crystal  case  theory  remark  upper temperature limit of the ALD window (scanned from 50 to 400 °C) [°C]
plasma-free ALD of Pt metal on Pt(111) by successive pulses of Pt(CH₂CHCH₂)₂, O₃ and H₂  doses: 10 Pa for 2 s then 100 Pa for 10 s then 100 Pa for 10 s, with 5 s purges  a mean-field microkinetic model on optB88-vdW//rev-vdW-DF2 (worse than guessing on published processes)  this model missed its lab check; the precursor already loosens a ligand as it lands; the model has no sink for the precursor's carbon, so any that stays limits growth; no sign that the precursor is stable; near this end, growth that counts as self-limited may still rise with the dose  275
two-step thermal ALD of Rh on Rh(211), with a [RhCl(PF₃)₂]2 dose followed by a B₂H₆ dose  doses: 10 Pa for 2 s then 100 Pa for 10 s, with 5 s purges  a mean-field microkinetic model on optB88-vdW//rev-vdW-DF2 (worse than guessing on published processes)  this model missed its lab check; every site acts as a step edge in the model; saturation is unsure, as dense layers rebuild the surface; near this end, growth counts as unlimited only by its amount, and may be saturated  50
thermal ALD of Ir on Ir(100) from Ir(acac)3, then N2H4  doses: 10 Pa for 2 s then 100 Pa for 10 s, with 5 s purges, acac: acetylacetonate  a mean-field microkinetic model on r2SCAN+rVV10//rev-vdW-DF2 (worse than guessing on published processes)  this model missed its lab check; the model has no sink for the precursor's carbon, so any that stays limits growth; no sign that the precursor is stable; saturation is unsure, as dense layers rebuild the surface  400
Ru(DMPD)(EtCp)/N₂H₄ thermal ALD process for Ru on Ru(101̄1)  doses: 10 Pa for 2 s then 100 Pa for 10 s, with 5 s purges, dmpd: 2,4-dimethylpentadienyl  a mean-field microkinetic model on r2SCAN+rVV10//rev-vdW-DF2 (worse than guessing on published processes)  this model missed its lab check; the model has no sink for the precursor's carbon, so any that stays limits growth; no sign that the precursor is stable  400